Mo6PtAl [P-4m2], neutral Mo-on-Al antisite, 32-atom cell | vdW-DF-C09 | density of states within about 0.4 eV of the Fermi energy: 0.764 states/eV per atom